Calculations on Tl substituting for Al in Ca2Ni3AlSi4 [P-4m2] (1 in 4) with HSE06 (remark: doubtful: it includes the strain energy of another functional's geometry) yield a substitution energy E_sub of 1.77 eV.
Calculations on B_Si in tetragonal Ag2ZnSiTe4 [I-42m, tetragonal] (substitution level 1/5) with PBEsol (remark: doubtful) yield a substitution energy E_sub of 1.09 eV.